| Compound | Space group | Case | Method | Result |
|---|---|---|---|---|
| cubic Fe7 Zn1 | Im-3m | widely separated impurity pair | AM05 | DOS near E<sub>F</sub> (about ±0.4 eV) 0.829 states/eV per atom; spin polarization near E<sub>F</sub> -2.67 %; cell spin magnetic moment 32.96 μB; maximum atom-resolved spin moment 2.367 μB |
| orthorhombic N5 Nb3 | Cmcm | - | MACE-MPA-0 (machine-learned potential) | average volume per atom 13.2 Å³/atom |
| tetragonal ordered Cd<sub>0.5</sub>Zn<sub>0.5</sub>Te(110) surface | I-42d | slab thickness = 6.7 Å | PET-OMat-S (machine-learned potential) | γ<sub>surf</sub> 0.23 J m-2 |
| trigonal ordered In<sub>0.5</sub>Ga<sub>0.5</sub>As | P3m1 | neutral Ga vacancy (VGa), 36-atom supercell, elemental reference states | MACE-MPA-0 (machine-learned potential) | defect formation energy 2.08 eV |